Formula	Symmetry	Case	Method	Result
vanadium antimonide	P4/nmm	-	r2SCAN+rVV10	atomic volume 21.5 Å³/atom
LiBi2VO6	Cc	-	r2SCAN+rVV10	density 6.61 g/cm^3; energy relative to the most stable decomposition products 35 meV/atom; cohesive energy (E_coh) 4.85 eV per atom
FePd3Ge4	Pm	-	DFT (PBEsol)	atomic volume 15.0 Å³/atom
Ru2O5	Pnma	-	r2SCAN meta-GGA	atomic volume 10.7 Å³/atom
Nb8C	P-1	-	r2SCAN meta-GGA	total magnetic moment per atom 0.00 Bohr magnetons per atom
Mn2Ni5Ga	I4/mmm	-	r2SCAN meta-GGA	rigidity modulus 86 GPa; tensile modulus 221 GPa
Y2RhSb	Pnma	(102) surface	r2SCAN meta-GGA	surface energy per unit area 1.07 J m⁻²
La2Mg3N4	I4/mmm	-	r2SCAN meta-GGA	density 4.28 g/cm^3; energy relative to the most stable decomposition products 231 meV/atom; cohesive energy (E_coh) 4.53 eV per atom; total density of states (TDOS) at E_F 0.01 per eV per atom